Computed values

formula  space group  case  functional  remark  result
F$_{6}$HgNa$_{3}$  R3  neutral sodium vacancy (VNa) (site 2 of 3), 30-atom cell, from the pure elements  r²SCAN  doubtful  defect formation enthalpy ΔH$_{f}$ 6.38 eV
Bi2S2Se  Immm  (010) surface, 11.1 Å film  r²SCAN  -  surface energy 0.17 J/m2
rubidium hexabromotitanate(IV) (Rb$_{2}$TiBr$_{6}$)  Fm$\bar{3}$m  antimony dopant on a titanium site (SbTi), 1 in 4  r²SCAN  -  substitution energy 4.12 eV
NbO$_{8}$TaTi$_{2}$  Immm  (010) face, 9.9 Å film  HSE  -  computed bandgap 0.00 eV